First-principles data

Within hybrid DFT (HSE06), Ca2Al2In (space group Immm) is found to have a calculated bandgap energy of 0.0 eV.

MgCd2Zn3Se6 (space group Pmm2) was studied in DFT (r2SCAN), where its volume per atom equals 25 Å^3/atom.